We ran HSE06 on CoSbO4 in I41md and found that its magnetic moment is 0.00 μB/atom.

We ran r2SCAN on Nb3C3Sb in P4/mmm and found that its magnetic moment is 0.00 μB/atom.

We ran r2SCAN on WZnSiN₄ in P4₁22 and found that its magnetic moment is 0.00 μB/atom.

When Ga₂SiTe₅ in P4₃ is calculated with r²SCAN+rVV10, the magnetic moment is 0.00 μB/atom.

When BeMn₂As₂ in P4₂/nmc is calculated with r2SCAN, the magnetic moment is 0.00 μB/atom.

When PdYGe in Imm2 is calculated with r2SCAN, the magnetic moment is 0.00 μB/atom.

When Tc₂Cu₄Sr₃O₉ in Cmme is calculated with r²SCAN+U, the magnetic moment is 0.00 μB/atom.

We ran r2SCAN on HfY₃SrN₅ in P2/m and found that its magnetic moment is 0.00 μB/atom.

We ran r2SCAN on AlPt₂Mn₂Si in P2₁/m (remark: the magnetic order is undecided) and found that its magnetic moment is 1.33 μB/atom.

We ran r2SCAN on MoSr₃Te₅ in P2₁/m and found that its magnetic moment is 0.00 μB/atom.

When SiSeF8 in F-43m is calculated with r²SCAN+rVV10, the magnetic moment is 0.00 μB/atom.

We ran r2SCAN on Ru₁₂Er₂Sr₃O₃₆ in P3̄m1 (remark: 4f moments left out) and found that its magnetic moment is 0.00 μB/atom.

We ran r²SCAN+rVV10 on Ir₃Ni₄Ta₂Se in I4̄m2 and found that its magnetic moment is 0.00 μB/atom.

When Pt₃Ge₅ in P6₃/mmc is calculated with r2SCAN, the magnetic moment is 0.00 μB/atom.

When Cu₂PtCo₂ in Pmma is calculated with r2SCAN (remark: the magnetic order is undecided), the magnetic moment is 0.78 μB/atom.

When RuNiBa₂Te₆ in P2₁/m is calculated with r2SCAN, the magnetic moment is 0.00 μB/atom.

When TiPd3Si3 in P63/mmc is calculated with r2SCAN, the magnetic moment is 0.00 μB/atom.

We ran r2SCAN on ScZnN in I4/mmm and found that its magnetic moment is 0.00 μB/atom.

When Ni₄Li₅N₄ in P6̄m2 is calculated with r2SCAN, the magnetic moment is 0.00 μB/atom.

When Al₂Ag₃La₃ in Pm is calculated with r2SCAN (remark: the magnetic order is undecided), the magnetic moment is 0.04 μB/atom.

When InFeMgO₄ in P2₁/m is calculated with r²SCAN+U, the magnetic moment is 0.00 μB/atom.

When VRu₂O₅ in P1̄ is calculated with r²SCAN+U (remark: the magnetic order is undecided), the magnetic moment is 0.06 μB/atom.

We ran r²SCAN+rVV10 on Li3CaCuTe3 in R3m and found that its magnetic moment is 0.00 μB/atom.

When AlFeRe₄B₂ in P6̄m2 is calculated with r2SCAN, the magnetic moment is 0.00 μB/atom.